Simulation summary

AuIn₄ in No. 68, -2% biaxial strain in the (010) plane
functional: SCAN
calculated band gap: 0.00 eV